Computed values

PBEsol+D3 gives ordered Mg0.4Cd0.6Se in I-4m2 (+0.5% biaxial strain in the (001) plane) an energy difference ΔE with respect to the unstrained lattice of 0.154 meV per atom and a mean biaxial stress (tension positive) of 0.178 GPa. EAM (force field) gives L1₂-ordered Pd3Ag (-2.25% biaxial strain in the (001) plane) an energy difference ΔE with respect to the unstrained lattice of 6.889 meV per atom and a mean biaxial stress (tension positive) of -3.432 GPa. vdW-DF3-opt1 predicts that Li2O in Pnma (+1.2% biaxial strain in the (001) plane) has an energy difference ΔE with respect to the unstrained lattice of 1.194 meV per atom and a mean biaxial stress (tension positive) of 2.121 GPa. MACE-MPA-0 (machine-learned potential) predicts that CaC2-type barium peroxide (+1.5% uniaxial strain along [001]) has an energy difference ΔE with respect to the unstrained lattice of 1.329 meV per atom and a uniaxial normal stress (compression negative) of 1.544 GPa.